DFT-r2SCAN predicts that the (001) surface of Ti3Cu2Ag (P4/nmm) has a work function of 3.72 eV.